Computed values

With WC, we obtain for a neutral In-on-Bi antisite in Ag4InBi (F-43m) (24-atom cell, from the pure elements) (remark: doubtful: it includes the strain energy of another functional's geometry) a formation energy of 0.21 eV.
With OFR2, we obtain for a neutral germanium-on-niobium antisite (Ge_{Nb}) in half-Heusler NbIrGe (24 atoms per supercell, pure elements as reference) (remark: doubtful: it includes the strain energy of another functional's geometry) a formation energy of 2.18 eV.
With MS1, we obtain for a neutral Y-on-Ru antisite (site 2 of 2) in Y5Ru2Au (Fmmm) (32-atom cell, from the pure elements) (remark: doubtful: it includes the strain energy of another functional's geometry) a formation energy of 2.67 eV.
Calculations on a neutral O vacancy (site 5 of 5) in AgSe2O5 (P-1) (32-atom cell, from the pure elements) with HSE06+D3(BJ) (remark: doubtful: it includes the strain energy of another functional's geometry) yield a formation energy of 0.77 eV.
Calculations on a neutral sulfur-site vacancy (V_{S}) (site 6 of 6) in Zn₇S₆Te (R3m) (42 atoms per supercell, pure elements as reference) with PET-OMat-S+D3(BJ) (machine-learned potential) yield a formation energy of 3.50 eV.
Calculations on a neutral oxygen-site vacancy (V_{O}) (6-fold site) in strontium ruthenium zinc oxide Sr₂RuZnO₆ (I4/m) (40 atoms per supercell, pure elements as reference) with hybrid DFT (HSE06) (remark: doubtful: it includes the strain energy of another functional's geometry) yield a formation energy of 0.20 eV.
Calculations on a neutral indium-site vacancy (V_{In}) (site 5 of 7) in In₇AlP₄As₄ (Pm) (32 atoms per supercell, pure elements as reference) with r2SCAN+D3(BJ)-ATM (remark: doubtful: a missing or small moment may come from starting with too little spin, or none) yield a formation energy of 4.12 eV.
With DFT-PBEsol, we obtain for a neutral zinc-on-barium antisite (Zn_{Ba}) in barium zinc tungsten oxide Ba₂ZnWO₆ (Fm3̄m) (30 atoms per supercell, pure elements as reference) a formation energy of 5.59 eV.
Calculations on a neutral copper interstitial defect (Cuᵢ) in Ba₃In₂O₅Se (P4/mmm) (33 atoms per supercell, pure elements as reference) with PET-OMAD-S+D3(BJ) (machine-learned potential) yield a formation energy of 1.59 eV.
Calculations on a neutral In-on-As antisite (site 2 of 3) in In8N3As5 (Pmm2) (32-atom cell, from the pure elements) with DFT (r2SCAN) yield a formation energy of 1.98 eV.
With DFT-PBEsol, we obtain for a neutral iron-site vacancy (V_{Fe}) in K₂FeGeTe₄ (I4̄2m) (32 atoms per supercell, pure elements as reference) a formation energy of 0.45 eV.
Calculations on a neutral silicon-site vacancy (V_{Si}) in strontium zinc aluminum silicide SrZn₂AlSi (I4mm) (25 atoms per supercell, pure elements as reference) with DFT (LDA) yield a formation energy of 2.19 eV.
Calculations on a neutral tantalum-on-ruthenium antisite (Ta_{Ru}) (site 2 of 3) in Ti-Ta-Ru-Cu compound Ti₂Ta₂Ru₃Cu (R3m) (32 atoms per supercell, pure elements as reference) with hybrid DFT (HSE06) (remark: doubtful: it includes the strain energy of another functional's geometry) yield a formation energy of 1.04 eV.
With hybrid DFT (HSE06), we obtain for a neutral Pb-on-Sn antisite in MgPbSnS3 (P3m1) (24-atom cell, from the pure elements) a formation energy of -0.43 eV.
Calculations on a neutral calcium-site vacancy (V_{Ca}) (11-fold site) in calcium platinum germanide Ca₂PtGe₂ (C2/m) (30 atoms per supercell, pure elements as reference) with PET-OMat-S (machine-learned potential) yield a formation energy of 2.73 eV.
Calculations on a neutral Mn-on-Co antisite in MnCoB2 (Pmc21) (32-atom cell, from the pure elements) with r2SCAN+rVV10 (remark: doubtful: it includes the strain energy of another functional's geometry) yield a formation energy of -0.63 eV.
With r2SCAN+D3(BJ)-ATM, we obtain for a neutral oxygen interstitial defect (Oᵢ) in potassium sodium thallium iodide K₂NaTlI₄ (P2/m) (32 atoms per supercell, pure elements as reference) (remark: doubtful: it includes the strain energy of another functional's geometry) a formation energy of 0.40 eV.
Calculations on a neutral palladium-on-silver antisite (Pd_{Ag}) in lanthanum palladium silver phosphide La₂Pd₃AgP₄ (P4̄m2) (40 atoms per supercell, pure elements as reference) with DFT (r2SCAN) yield a formation energy of -1.05 eV.
Calculations on a neutral Ti-on-Co antisite (site 1 of 3) in Ti2WCo9 (R3m) (36-atom cell, from the pure elements) with DFT (r2SCAN) yield a formation energy of 0.20 eV.
Calculations on a neutral platinum-site vacancy (V_{Pt}) (6-fold site) in strontium platinum boride SrPt₄B (P6/mmm) (36 atoms per supercell, pure elements as reference) with DFT (r2SCAN) yield a formation energy of 0.72 eV.
Calculations on a neutral antimony-site vacancy (V_{Sb}) in nickel zinc antimonide Ni₉Zn₂Sb (P4/mmm) (48 atoms per supercell, pure elements as reference) with DFT (r2SCAN) yield a formation energy of 2.55 eV.
With optB86b-vdW, we obtain for a neutral ruthenium-on-aluminum antisite (Ru_{Al}) in Ti-Ru-Al compound TiRu₃Al₂ (P4/mmm) (24 atoms per supercell, pure elements as reference) (remark: doubtful: it includes the strain energy of another functional's geometry) a formation energy of 2.14 eV.
Calculations on a neutral palladium-site vacancy (V_{Pd}) (site 1 of 3) in palladium nickel selenide Pd₃NiSe₆ (R3) (30 atoms per supercell, pure elements as reference) with DFT (r2SCAN) yield a formation energy of 1.43 eV.
Calculations on a neutral gallium-on-silicon antisite (Ga_{Si}) (site 3 of 3) in strontium platinum gallium silicide Sr₂Pt₃GaSi₄ (P4̄m2) (30 atoms per supercell, pure elements as reference) with PET-MAD-S 1.6 (machine-learned potential) yield a formation energy of -0.12 eV.
Calculations on a neutral arsenic-site vacancy (V_{As}) in HfAsO₄F (C2/m) (28 atoms per supercell, pure elements as reference) with hybrid DFT (HSE06) yield a formation energy of 9.67 eV.
Calculations on a neutral silicon-on-tin antisite (Si_{Sn}) (site 1 of 2) in tin silicide Sn₃Si₅ (P4̄m2) (32-site supercell, μ_Sn at the Sn-rich limit) with DFT-PBEsol yield a formation energy of -0.38 eV.
With hybrid DFT (HSE06), we obtain for a neutral mercury-on-cadmium antisite (Hg_{Cd}) in cadmium mercury sulfide CdHg₂S₃ (Cm) (30 atoms per supercell, pure elements as reference) (remark: doubtful: it includes the strain energy of another functional's geometry) a formation energy of 1.10 eV.
Calculations on a neutral tantalum-on-tungsten antisite (Ta_{W}) in tantalum tungsten sulfide TaWS₄ (R3m) (24 atoms per supercell, pure elements as reference) with DFT (LDA) (remark: doubtful: it includes the strain energy of another functional's geometry) yield a formation energy of -0.80 eV.
Calculations on a neutral barium-site vacancy (V_{Ba}) (site 2 of 2) in barium hafnium titanium oxide Ba₃HfTi₂O₉ (P3̄m1) (30 atoms per supercell, pure elements as reference) with MACE-MPA-0 (machine-learned potential) yield a formation energy of 7.88 eV.
Calculations on a neutral platinum-site vacancy (V_{Pt}) (site 3 of 4) in La-Mn-Pt compound La₂MnPt₉ (P4/mmm) (24 atoms per supercell, pure elements as reference) with WC (remark: doubtful: it includes the strain energy of another functional's geometry) yield a formation energy of 1.33 eV.
Calculations on neutral interstitial tellurium (Teᵢ) in strontium calcium telluride Sr₄CaTe₅ (I4/mmm) (30 atoms per supercell, pure elements as reference) with DFT-PBEsol yield a formation energy of 1.95 eV.
Calculations on a neutral strontium-on-barium antisite (Sr_{Ba}) in Ba-Sr-Pd compound Ba₆Sr₂Pd (Fm3̄m) (36 atoms per supercell, pure elements as reference) with DFT (r2SCAN) yield a formation energy of -0.02 eV.